Calculated properties

the reaction Ru(chd)(CO)3* → Ru(CO)3* + chd* on Ru(0001) precovered with 1.3 chd per nm², 1.59 nm² cell, chd: 1,3-cyclohexadiene | rev-vdW-DF2 (remark: this method missed its lab check on clean surfaces' barriers; the search may have missed a lower arrangement of the layer) | activation barrier relative to the adsorbed reactant: 1.28 eV | ETS − E(gas-phase reactant): -2.41 eV
the reaction Ti(N(CH3)2)3Cp(NH)* → Ti(N(CH3)2)2Cp(NH)* + N(CH3)2* on N/Ti-terminated TiN(100) | RPBE//rev-vdW-DF2 (remark: the top lies below the separated reactants or products) | activation barrier relative to the adsorbed reactant: -0.06 eV